DFT results

gray tin (tin), biaxially strained by +1.2% in the (001) plane; r2SCAN+rVV10; calculated band gap: 0.0 eV; vs experiment: unstrained Sn (α (gray tin), Fd-3m): band gap 0.0 eV (zero-gap)
Pb3MgSe2Te2 [R3m, no. 160], in the Pb3CdSe2Te2 lattice; B3LYP; calculated band gap: 1.5 eV
In2ScAl2N5 [R3m, no. 160]; DSH; calculated band gap: 2.5 eV
TiAl3-type Pd3In [I4/mmm, no. 139], ε = +2.25% along [110], all other strain components zero; HSE06; calculated band gap: 0.0 eV
RbMgCl3 (rubidium magnesium chloride) [Pm-3m, no. 221], biaxially strained by +0.5% in the (110) plane; DD-r2SCANH; calculated band gap: 7.9 eV
Pt3In2S2 [R-3m]; LDA; calculated band gap: 0.0 eV
Cd2Zn2S3Te [R3m], -1% biaxial strain in the (0001) plane; HISS+SOC; calculated band gap: 0.4 eV
In5AlP6 [P3m1, no. 156], in the In5AlAs6 lattice; HISS; calculated band gap: 1.6 eV